Calculated properties

Crystal & Space group & Case & Theory & Remark & Hole mass (harmonic mean over directions) [m_e] & expt. \\
\hline
O$_{2}$Ti & Fd-3m, no. 227 & -0.75% equibiaxial strain in (110) & DFT-PBE & doubtful & 1.229 & unstrained O2Ti (anatase, I41/amd): hole mass 0.8 m_e \\
ordered Mg$_{0.4}$Zn$_{0.6}$O & Cm, no. 8 & +1.2% equibiaxial strain in (001) & DFT-PBEsol & doubtful & 0.748 & - \\